Simulation summary

α-quartz SiO2 in P3221, F on O's site next to interstitial H, net spin 0 μB at charge +2 and 1 μB at charge +1, in a metastable form at charge +1; hybrid DFT (HSE06) (remark: one charge is never the lowest (negative U); the pair isn't bound at some charges; one vibration describes it poorly; from an extrapolated curve; such values missed their lab check); electron–phonon coupling strength (Huang–Rhys factor) in charge state +1, from the geometry of charge state +2 170
monoclinic ZrO2 in P21/c, N on O's site, on the O site with 3 Zr neighbours at a mean 2.09 Å, net spin 0 μB at charge +3 and 1 μB at charge +2, in a metastable form at charge +2; HISS (remark: one charge is never the lowest (negative U); the spin is unsure; a lower electronic state was found; one vibration describes it poorly; such values missed their lab check); electron–phonon coupling strength (Huang–Rhys factor) in charge state +3, from the geometry of charge state +2 28; effective phonon energy ħΩ in charge state +3, along the +3/+2 configuration coordinate 78 meV; effective phonon energy ħΩ in charge state +2, along the +3/+2 configuration coordinate 35 meV